First-principles data

[r2SCAN] NiSmGe₃ [Cmmm]: bare Drude plasma energy = 4.04 eV, lowest of the three principal unscreened plasma energies = 2.48 eV, lowest plasmon frequency = 16.20 eV, solar absorptance of an opaque sample = 45 %, visible transmittance T_vis at a film thickness of 10 nm = 23 %, hyperbolic spectral bandwidth Δ(ħω) = 0.00 eV
[r2SCAN] Ga₂Y₃ [P4/mbm]: bare Drude plasma energy = 2.20 eV, lowest of the three principal unscreened plasma energies = 1.95 eV, lowest plasmon frequency = 13.32 eV, Q_LSP (−ε′/ε″) at 633 nm = 0.65, solar absorptance of an opaque sample = 44 %, visible transmittance T_vis at a film thickness of 10 nm = 44 %
[r2SCAN] AuEuP [P6₃/mmc]: bare Drude plasma energy = 1.59 eV, lowest of the three principal unscreened plasma energies = 1.02 eV, lowest plasmon frequency = 13.90 eV, solar absorptance of an opaque sample = 61 %, visible transmittance T_vis at a film thickness of 10 nm = 31 %, hyperbolic spectral bandwidth Δ(ħω) = 0.00 eV
[r2SCAN] Ni₄La₂SbP₃ [P-4m2]: bare Drude plasma energy = 3.39 eV, lowest of the three principal unscreened plasma energies = 2.71 eV, lowest plasmon frequency = 16.09 eV, solar absorptance of an opaque sample = 48 %, visible transmittance T_vis at a film thickness of 10 nm = 29 %, hyperbolic spectral bandwidth Δ(ħω) = 0.00 eV
[r2SCAN] In₈PdSc₂ [P4/mmm]: bare Drude plasma energy = 4.94 eV, lowest of the three principal unscreened plasma energies = 3.49 eV, lowest plasmon frequency = 12.12 eV, Q_LSP (−ε′/ε″) at 633 nm = 0.36, solar absorptance of an opaque sample = 33 %, visible transmittance T_vis at a film thickness of 10 nm = 17 %
[r2SCAN] Pt₆Y₂Ge [P-3m1]: bare Drude plasma energy = 3.75 eV, lowest of the three principal unscreened plasma energies = 3.52 eV, lowest plasmon frequency = 12.16 eV, solar absorptance of an opaque sample = 42 %, visible transmittance T_vis at a film thickness of 10 nm = 22 %, hyperbolic spectral bandwidth Δ(ħω) = 0.00 eV
[r2SCAN] Zn₆AuTi [P4/mmm]: bare Drude plasma energy = 4.93 eV, lowest of the three principal unscreened plasma energies = 3.60 eV, lowest plasmon frequency = 13.61 eV, solar absorptance of an opaque sample = 39 %, visible transmittance T_vis at a film thickness of 10 nm = 15 %, hyperbolic spectral bandwidth Δ(ħω) = 0.00 eV
[r2SCAN] Mg12RhIn3 [P4/mmm]: bare Drude plasma energy = 6.11 eV, lowest of the three principal unscreened plasma energies = 5.57 eV, lowest plasmon frequency = 11.91 eV, Q_LSP (−ε′/ε″) at 633 nm = 1.4, solar absorptance of an opaque sample = 19 %, visible transmittance T_vis at a film thickness of 10 nm = 21 %
[r2SCAN] Co2Pd3 [R-3m]: bare Drude plasma energy = 6.18 eV, lowest of the three principal unscreened plasma energies = 5.11 eV, lowest plasmon frequency = 8.25 eV, Q_LSP (−ε′/ε″) at 633 nm = 0.84, solar absorptance of an opaque sample = 26 %, visible transmittance T_vis at a film thickness of 10 nm = 22 %
[r2SCAN] Au₂LaGe₂ [P4/nmm]: bare Drude plasma energy = 4.40 eV, lowest of the three principal unscreened plasma energies = 3.43 eV, lowest plasmon frequency = 12.86 eV, solar absorptance of an opaque sample = 41 %, visible transmittance T_vis at a film thickness of 10 nm = 21 %, hyperbolic spectral bandwidth Δ(ħω) = 0.00 eV
[r2SCAN] NiCoSc [Imma]: bare Drude plasma energy = 3.44 eV, lowest of the three principal unscreened plasma energies = 3.27 eV, lowest plasmon frequency = 10.13 eV, Q_LSP (−ε′/ε″) at 633 nm = 0.27, solar absorptance of an opaque sample = 37 %, visible transmittance T_vis at a film thickness of 10 nm = 20 %
[r2SCAN] Ga₄ZnIr₃Ca₂ [P-4m2]: bare Drude plasma energy = 4.15 eV, lowest of the three principal unscreened plasma energies = 2.99 eV, lowest plasmon frequency = 14.43 eV, Q_LSP (−ε′/ε″) at 633 nm = 0.65, solar absorptance of an opaque sample = 34 %, visible transmittance T_vis at a film thickness of 10 nm = 30 %